Computed values

alpha-Pt2Si, (001) biaxial strain, ε = -1% by PET-OMAD-S (machine-learned potential) (remark: doubtful) -> strain energy Es 0.703 meV per atom, average in-plane stress (σxx + σyy)/2 (tensile > 0) -0.430 GPa
Zn8S7Se (space group P3m1), +1.5% biaxial strain in the (0001) plane, other dimensions held by Stillinger-Weber (force field) -> strain energy Es 4.775 meV per atom, average in-plane stress (σxx + σyy)/2 (tensile > 0) 2.490 GPa
ordered In0.75Ga0.25N (space group P3m1), +1.6% uniaxial strain parallel to [0001] by PBE -> strain energy Es 2.372 meV per atom, uniaxial stress σ (positive in tension) 3.299 GPa
PbSiC2 (space group R3m), -2% biaxial strain in the (0001) plane by CHGNet 0.3.0+D3(BJ) (machine-learned potential) -> strain energy Es 8.338 meV per atom, average in-plane stress (σxx + σyy)/2 (tensile > 0) -5.654 GPa
LaAlO3 (space group Imma), ε_biax = -3% in the (001) plane, all other strains zero by PBEsol -> strain energy Es 32.56 meV per atom, average in-plane stress (σxx + σyy)/2 (tensile > 0) -17.20 GPa
ScIn2GaO6 (space group R3), -2.4% uniaxial strain parallel to [11-20] by LDA -> strain energy Es 4.445 meV per atom, uniaxial stress σ (positive in tension) -4.925 GPa
SnSiGeO6 (space group P1), (001) biaxial strain, ε = -3% by rigid-ion Morse (force field) -> strain energy Es 4.705 meV per atom, average in-plane stress (σxx + σyy)/2 (tensile > 0) -1.587 GPa
CoPt4Pd3Si8 (space group Pm), +1.2% uniaxial strain along [100] by PET-OMat-S (machine-learned potential) -> strain energy Es 0.750 meV per atom, uniaxial stress σ (positive in tension) 1.387 GPa